First-principles data

Crystal  Case  Theory  Remark  Result
PSG with a cation fraction P/(P + Si) of 1/9 (model Si32P4O74)  reaction P-O + HF → P-F + H-O of one molecule with one P-O bond, at a representative 1.55 Å P–O bond, attacked P coordinated by 4 O, leaving O by 1 P and 1 Si, P–O–Si angle 147°  r2SCAN on r2SCAN+rVV10 geometries  the same calculation in r2SCAN+rVV10 missed its lab check on reaction energies; the glass is a bond-switching model  overall reaction energy from the free gas molecule and guest-free glass to the product (negative if downhill) 0.01 eV
the reaction Ru(EtCp)(dmpd)* → Ru(EtCp)* + dmpd* on Ru(10-15)  dmpd: 2,4-dimethylpentadienyl  r2SCAN+rVV10//rev-vdW-DF2  this method puts whole depositions too far uphill  reaction energy E_rxn, non-interacting separate adsorbates -2.72 eV